{"formula": "Ga2BP3", "sg": "Cmc21", "xc": "HISS", "calculated energy band gap [eV]": 2.19}